gaseous IrHF, name: fluorohydridoiridium / binary-encounter-Bethe (BEB) theory on G0W0 levels//ωB97X-D3(BJ) (remark: not checked against measurements; a ground state's spin is unsure) / electron collisional ionisation rate coefficient in a Maxwellian plasma with kT_e = 2 eV 3.2e-16 m³/s / electron collisional ionisation rate coefficient in a Maxwellian plasma with kT_e = 3 eV 2.3e-15 m³/s / electron collisional ionisation rate coefficient in a Maxwellian plasma with kT_e = 5 eV 1.4e-14 m³/s / electron collisional ionisation rate coefficient in a Maxwellian plasma with kT_e = 10 eV 6.4e-14 m³/s
GaAs, nearest-neighbor O_As–V_As pair, N↑ − N↓ equivalent to 1 μB at q = +1 and 0 μB at q = 0, higher-lying local minimum at q = +1 / DD-r²SCAN (remark: one charge is never the lowest (negative U); one vibration describes it poorly; from an extrapolated curve; such barriers missed their lab check, and real ones can be far lower) / classical hole-capture energy barrier from the crossing of the configuration-coordinate curves, initial charge 0 0.01 eV / Marcus activation energy for hole capture by the defect in charge state 0 0.00 eV
SiO2(101) (α-cristobalite, 4.9 single silanols/nm²), band of the bend of OH bonded to Si (the higher in wavenumber of 2 such; one mode per cell) at the reacting site before the step Zn-O-H* + HfCl4 → Zn-O-HfCl3* + HCl (earlier: ZnMe2 binds at O-H and loses Me as CH4, then H2O replaces the grafted group's Me with OH, releasing CH4), supercell cross-section 1.6 nm² / r²SCAN+rVV10 (remark: not checked against measurements) / infrared intensity per cell for polarization perpendicular to the surface 17 km/mol
clean RuO2(110), ordered monolayer of the amine C18H39N (R-NH2 → RNH2*, R = octadecyl), coverage 2.55 molecules nm⁻², 1 per surface cell / BEEF-vdW on rev-vdW-DF2 geometries (remark: this kind of calculation missed its lab check; r2SCAN+rVV10's magnetism here may be an artefact; such changes were mostly too negative; without spin, though the layer may be magnetic) / coating-induced work function change -1.75 eV
wet-etch reaction in which aqueous HF2⁻ breaks the Si-Si bond of silicon modeled as a SiH2(SiH3)-SiH3 cluster, no further explicit waters, etchant at 1 mol/L, an alternative to the lowest path found, direct path with no adduct / PBE0-D3(BJ)/SMD//B3LYP-D4 (remark: this method missed its lab check; with so few waters the barrier may be far off) / Gibbs free energy of activation ΔG‡ at 25 °C for the greatest climb from the reactants or any previously reached minimum 83.4 kJ mol⁻¹
hydroxylated monoclinic HfO2 (-111) facet with 2.3 terminal OH and 2.3 μ-OH groups per nm², N atom (bonded to C and W; one of 2 alike) of intact adsorbed W(NtBu)2(NMe2)2, adsorption density 0.57 nm⁻² / HSE06 ΔSCF on r²SCAN+rVV10 geometries (remark: not checked against measurements; at best metastable, as a reacted form is lower) / core-level N 1s binding-energy shift (relative to N bonded to C and W in gaseous W(NtBu)2(NMe2)2) 0.24 eV
free-standing (-111) slab of monoclinic (P21/c) Hf0.5Zr0.5O2 with 6 cation layers, Hf and Zr alternating plane by plane, bare surfaces, 1 Zn on Hf sites and 1 O vacancy per 44 Å² lateral cell, dopants in the middle layers / r²SCAN+rVV10 (remark: not checked against measurements) / E_sol (wurtzite ZnO consumed, monoclinic HfO2 released) 2.278 eV per Zn / vacuum-level step change abs(ΔE_vac(doped) − ΔE_vac(undoped)) 0.51 eV
clean α-Al2O3(1-102) surface, ordered monolayer of the carboxylic acid C5H10O2 (R-COOH → RCOO* + H*, R = butyl, H* on a surface anion) / BEEF-vdW on rev-vdW-DF2 geometries (remark: not checked against measurements; a small difference, which magnifies errors) / reaction energy ΔE_r per molecule inserted into the monolayer (from 2.74 to 4.11 molecules/nm², negative if downhill) -3.1 eV
bare Pt(111), ordered monolayer of the thiol C11H25NS (R-SH → RS* + ½ H2, R = 11-aminoundecyl), 4.28 molecules per nm², 2 per cell / rev-vdW-DF2 (remark: this kind of calculation missed its lab check) / monolayer height, measured from the uncoated surface's highest atom to the molecules' highest atom with H omitted 13.3 Å
SiFN(CH3)2(ads) on Mo5Si3(110) with Si termination / optB88-vdW//rev-vdW-DF2 (remark: the same calculation in rev-vdW-DF2 missed its lab check) / formation energy relative to CH4(g), NH3(g), SiH4(g), HF(g) and H2(g) -0.98 eV
Ru(0001), with a quarter layer of O in hcp hollows (2×2), band of the umbrella of CH3 bonded to C (mixed with the scissor of CH2 bonded to C and two Ru; 2 modes per cell) at the reacting site after the step ZnEt2 → ZnEt* + Et*, 1.0 nm² cell / PBEsol (remark: such values missed their lab check in r2SCAN+rVV10; the product may have lower forms) / mean harmonic wavenumber weighted by IR intensity 1338 cm⁻¹
monoclinic ordered Ga0.125Al0.875N (Cm), Er_Al, ordered compound, not a random alloy, Wyckoff site 2a, 4 × N at d_avg = 1.90 Å / r²SCAN with HSE06 band edges + a polaron self-interaction correction (remark: the host's gap may be too narrow; 4f levels left out) / (1+/0) level relative to the valence band maximum 0.42 eV / (1+/0) level's depth below the conduction band minimum 4.81 eV
dissociation of adsorbed N2H4 into adsorbed NH2NH and H on CO-precovered Rh(111) (9.9 CO per nm²), cell cross-section 1.01 nm^2 / rev-vdW-DF2 (remark: this method missed its lab check on clean surfaces' barriers; any barrier to entering the layer is left out) / apparent activation barrier, referenced to the gas-phase reactant -0.65 eV
clean InP(001)-2×4 with mixed dimers, reaction InCl(g) → InCl* (adsorption of a growth species), 2.77 nm² cell / r²SCAN+rVV10 (remark: not checked against measurements) / adsorption energy (negative = exothermic) -1.47 eV
a free-standing (001) film of 6 cation layers cut from antipolar orthorhombic (Pbca) ZrO2, indexed on a 10.1 × 5.3 × 5.1 Å cell, bare / r²SCAN on r²SCAN+rVV10 geometries (remark: not checked against measurements; it may have no barrier to the lower form; only metastable) / γ_surf (mean of both faces) 1.78 J m⁻² / excess energy over the monoclinic bulk crystal (space group P21/c) 530.7 meV per cation / absolute electrostatic potential energy difference between the vacuum regions on either side of the slab 0.00 eV
cubic Mo (Im-3m), scandium diffusion by exchange with a vacancy, substitutional on the Mo site, paired with V_Mo / r2SCAN / Bader charge on Sc at the saddle point 1.38 e / transition-state scandium magnetic moment 0 μ_B / relaxation volume at the saddle point -2.5 Å^3 / d_min(Sc-Mo) at the TS 2.75 Å
H-terminated Ge(100)-(2×1) (one H per dimer atom), surface Ge atom (bonded to 3 Ge, and to Si of the adsorbate; level with the adsorbate-free surface's top heavy atom) beside the adsorbed product of the step Ge-H* + SiCl4 → Ge-SiCl3* + HCl, adsorption density 0.78 nm⁻² / r²SCAN+rVV10 (remark: the product may have lower forms) / shortest Ge-Ge bond distance 2.45 Å / longest Ge–Ge bond length 2.50 Å / Ge(surface)-Si(adsorbate) bond distance 2.37 Å
4H-SiC (P63mc), B on C's site next to vanadium (V, which isn't a vacancy) on Si's site, 4H polytype, charge -1, spin 1/2, on the quasi-cubic site of C and the quasi-cubic site of Si, about Cs symmetry, nucleus: C with 3 Si at 1.85 to 1.87 Å and 1 V at 1.97 Å, 1.97 Å from the atom with the most spin / HSE06 (remark: a mean over unlike nuclei or directions; sensitive to the k-mesh) / principal ¹³C hyperfine coupling constant of smallest magnitude -18.1 MHz / intermediate-magnitude principal value of the ¹³C hyperfine tensor -18.7 MHz / ¹³C hyperfine principal value A_zz (largest in magnitude) -21.1 MHz / core-polarization contribution to the ¹³C isotropic hyperfine coupling constant 3.34 MHz
dissociation of adsorbed SiIN(CH3)2 into adsorbed SiN(CH3)2 and I on the Si/Ti-terminated Ti5Si3(0001) surface / optB88-vdW//rev-vdW-DF2 (remark: not checked against measurements; the program warned about an electronic state) / reaction energy with each species adsorbed separately -0.91 eV
MgO, Zn_Mg, charge +1, spin 1/2, about D2h symmetry, nucleus: O with 6 Mg at 2.08 to 2.12 Å, 3.0 Å from the atom with the most spin, mean of 4 alike / r²SCAN on HSE06 geometries (remark: in a test radical the isotropic part was over 25% off the all-electron value) / ¹⁷O isotropic hyperfine coupling constant -1.45 MHz / anisotropic ¹⁷O hyperfine coupling constant b (A∥ = a + 2b) -2.27 MHz
clean hexagonal La2O3(0001), C atom (in C5H7O2; bonded to 3 H and C; one of 2 alike) of reacted acetylacetone (enol) (split into C5H7O2 (on La) and H (on O)), adsorption density 0.83 nm⁻² / r²SCAN+rVV10 (remark: other products may be lower) / internuclear distance of the carbon-hydrogen bond 1.09 Å / C–C bond length 1.50 Å / z − z(top heavy atom of the adsorbate-free surface) 3.0 Å
Si_Hf–V_O complex at the 180° (100) domain wall in orthorhombic Pca2_1 HfO2, tetragonal sense reversed at the wall, polar layers in step, q = 0, defect at (0, 0, 0) and (0.25, -0.25, 0.25) of the non-polar parent cell, 3-fold O, 51 Å²/defect of wall, moving wall with O passing the cation plane / PBEsol on r²SCAN+rVV10 geometries (remark: not checked against measurements; the defect partly reverses its neighbours; a well on the path isn't counted) / ΔE_barrier for the DW to pass the defect, overall, easier direction 0.862 eV / overall barrier to wall passage through the defect, higher-barrier direction 1.297 eV
WSe2, lattice Se atom given an initial recoil energy, 2H polytype, bonded to 3 W, 168-atom cell at 0 K, r2SCAN+rVV10 lattice, recoil about 3° off [11-20] and 47° from a bonded neighbour, impact parameter 0.2 Å to the Se atom 3.3 Å ahead, single trajectory at 29.7 eV recoil energy / r²SCAN molecular dynamics / ΔE_pot at 60.79 fs (relative to the pristine crystal) 16.31 eV / ΔE_pot at 91.85 fs (relative to the pristine crystal) 20.90 eV / ΔE_pot at 141.93 fs (relative to the pristine crystal) 23.43 eV / ΔE_pot at 206.41 fs (relative to the pristine crystal) 18.80 eV / ΔE_pot at 308.83 fs (relative to the pristine crystal) 18.34 eV / ΔE_pot at 465.91 fs (relative to the pristine crystal) 18.49 eV
reaction Ir(EtCp)(cod)* → Ir(cyclo[CCH2CH2CHCHCH2CH2CH])(EtCp)* + H* on Ir(211) precovered with 7.7 NH per nm², 1.82 nm² cell, cod: 1,5-cyclooctadiene / harmonic transition-state theory on optB88-vdW//rev-vdW-DF2 (remark: the same calculation in rev-vdW-DF2 missed its lab check on clean surfaces' barriers; any barrier to entering the layer is left out; may be too fast, as any rise to the separated fragments isn't counted) / log10 of the unblocked reaction probability per gas-surface encounter at 300 °C (no blocking by the layer) -1.7